DFT results

1. hexagonal AuSn (0001) deposited on trigonal Sb2Te (0001): r2SCAN+rVV10 work of interfacial separation 1.32 J/m^2, minimum interfacial distance 2.87 angstrom, contact potential difference Φ(AuSn) − Φ(Sb2Te) 0.33 eV
2. Ba(110) on B-ended W2B(001) (CuAl2 structure): r2SCAN+rVV10 work of separation (WoS) 2.19 J/m^2, work of adhesion W_ad (at most 2γ_metal) 0.80 J/m^2, contact angle θ 0 °, interface distance d_int 2.12 angstrom
3. vanadium nitride (001)/gold (001) interface: r2SCAN+rVV10 work of separation (WoS) 1.54 J/m^2, work of adhesion W_ad (at most 2γ_metal) 1.54 J/m^2, contact angle θ 84 °, interface distance d_int 2.47 angstrom
4. cubic copper(I) chloride (111)A deposited on trigonal hafnium disulfide (0001): r2SCAN+rVV10 work of interfacial separation 0.58 J/m^2, minimum interfacial distance 2.19 angstrom
5. P-3m1 Sb2Te(0001) on Fm-3m ErSb(100): r2SCAN+rVV10 work of interfacial separation 0.50 J/m^2, minimum interfacial distance 3.21 angstrom, contact potential difference Φ(Sb2Te) − Φ(ErSb) 0.06 eV
6. marcasite-type copper diselenide (010) deposited on cubic zinc sulfide (100): r2SCAN+rVV10 (remark: this method failed a lab check: work of separation) work of interfacial separation 0.41 J/m^2
7. 6H silicon carbide (0001)B deposited on hexagonal molybdenum ditelluride (0001): r2SCAN+rVV10 work of interfacial separation 0.70 J/m^2, minimum interfacial distance 2.64 angstrom, interface dipole barrier 0.62 eV
8. cubic indium arsenide (110) deposited on tetragonal dysprosium oxytelluride (103): r2SCAN+rVV10 work of interfacial separation 0.78 J/m^2, minimum interfacial distance 2.31 angstrom, interface dipole barrier 0.83 eV
9. monoclinic alumina (100) deposited on rock-salt nickel oxide (100): r2SCAN+rVV10 work of interfacial separation 2.38 J/m^2, minimum interfacial distance 1.94 angstrom, interface dipole barrier 0.45 eV
10. bilayer of Mg(OH)2: r2SCAN+rVV10 interlayer separation energy 0.544 J/m^2, shear stiffness 68.1 GPa/nm, interlayer gap d_gap (nucleus to nucleus) 0.625 angstrom
11. hexagonal cadmium selenide (11-20) deposited on cubic boron arsenide (110): r2SCAN+rVV10 work of interfacial separation 0.46 J/m^2, minimum interfacial distance 2.06 angstrom, interface dipole barrier -0.51 eV
12. cubic Ba3SnO (100) deposited on tetragonal MnGa (001): r2SCAN+rVV10 work of interfacial separation 1.72 J/m^2, minimum interfacial distance 3.59 angstrom, contact potential difference Φ(Ba3SnO) − Φ(MnGa) -2.18 eV
13. cubic barium selenide (100) deposited on tetragonal Ba2ZrO4 (001): r2SCAN+rVV10 work of interfacial separation 0.44 J/m^2, minimum interfacial distance 3.03 angstrom, interface dipole barrier 0.72 eV
14. P4/mmm Ca3BN3(110) on Pnma BaCu2S2(100): r2SCAN+rVV10 work of interfacial separation 1.55 J/m^2, minimum interfacial distance 1.94 angstrom, interface dipole barrier -2.20 eV
15. R3c BiFeO3(11-20) on F-43m AlSb(110): r2SCAN+rVV10 work of interfacial separation 1.33 J/m^2, minimum interfacial distance 1.75 angstrom, interface dipole barrier -1.46 eV
16. hexagonal hafnium (0001) deposited on rhombohedral Ba2NF (10-14): r2SCAN+rVV10 (remark: this method failed a lab check: work of separation) work of interfacial separation 1.87 J/m^2
17. tetragonal KGa3 (112) deposited on rock-salt magnesium oxide (100): r2SCAN+rVV10 work of interfacial separation 0.37 J/m^2, minimum interfacial distance 2.21 angstrom, interface dipole barrier 0.36 eV
18. P4mm PbTiO3(100) on P-3m1 SnSe2(0001): r2SCAN+rVV10 work of interfacial separation 0.35 J/m^2, minimum interfacial distance 3.10 angstrom, interface dipole barrier 0.21 eV
19. molybdenum monocarbide (10−10)/lithium (110) interface: r2SCAN+rVV10 work of separation (WoS) 2.70 J/m^2, work of adhesion W_ad (at most 2γ_metal) 1.10 J/m^2, contact angle θ 0 °, interface distance d_int 1.63 angstrom
20. Ti-terminated Ti2SC (0001)/rhodium (111) interface: r2SCAN+rVV10 (remark: this method failed its lab check) work of separation (WoS) 5.69 J/m^2, work of adhesion W_ad (at most 2γ_metal) 5.34 J/m^2, contact angle θ 0 °
21. trigonal BaMg2As2 (0001) deposited on tetragonal nickel fluoride (100): r2SCAN+rVV10 work of interfacial separation 0.81 J/m^2, minimum interfacial distance 1.95 angstrom, interface dipole barrier -1.59 eV
22. L12 HfIr3 (100) deposited on tetragonal Hg2GeSe4 (001): r2SCAN+rVV10 (remark: this method failed a lab check: work of separation) work of interfacial separation 3.03 J/m^2
23. Cmc21 Ag5SbS4(110) on P63/mmc MnTe(0001): r2SCAN+rVV10 work of interfacial separation 1.24 J/m^2, minimum interfacial distance 2.51 angstrom, interface dipole barrier 0.13 eV
24. La(111) on ZnWO4(010) (wolframite structure): r2SCAN+rVV10 (remark: this method failed its lab check) work of separation (WoS) 2.13 J/m^2, work of adhesion W_ad (at most 2γ_metal) 1.70 J/m^2, contact angle θ 0 °
25. P63/mmc NiAs(10-10) on F-43m AlAs(110): r2SCAN+rVV10 (remark: this method failed a lab check: work of separation) work of interfacial separation 0.86 J/m^2
26. cobalt disilicide (111)/cobalt aluminide (110) interface: r2SCAN+rVV10 work of separation (WoS) 3.56 J/m^2, work of adhesion W_ad (at most 2γ_metal) 3.56 J/m^2, contact angle θ 71 °, interface distance d_int 1.84 angstrom
27. Cmcm ZrSi2(010) on P63/mmc YCuO2(10-10): r2SCAN+rVV10 (remark: this method failed a lab check: work of separation) work of interfacial separation 2.17 J/m^2
28. tantalum monoboride (101)/ruthenium (0001) interface: r2SCAN+rVV10 work of separation (WoS) 4.70 J/m^2, work of adhesion W_ad (at most 2γ_metal) 4.70 J/m^2, contact angle θ 63 °, interface distance d_int 1.76 angstrom
29. PdCoO2 (01−12)/thallium (0001) interface: r2SCAN+rVV10 work of separation (WoS) 1.18 J/m^2, work of adhesion W_ad (at most 2γ_metal) 0.94 J/m^2, contact angle θ 0 °, interface distance d_int 2.01 angstrom
30. orthorhombic hafnium pentatelluride (010) deposited on tetragonal ditantalum silicide (211): r2SCAN+rVV10 work of interfacial separation 1.33 J/m^2, minimum interfacial distance 2.68 angstrom, contact potential difference Φ(HfTe5) − Φ(Ta2Si) 0.04 eV
31. rhombohedral La4Ti3O12 (10-14) deposited on titanium dioxide (112) (I41/amd): r2SCAN+rVV10 work of interfacial separation 1.51 J/m^2, minimum interfacial distance 1.87 angstrom, interface dipole barrier -1.80 eV
32. trigonal tantalum hemicarbide (01-11) deposited on cubic gallium arsenide (110): r2SCAN+rVV10 (remark: this method failed a lab check: work of separation) work of interfacial separation 2.05 J/m^2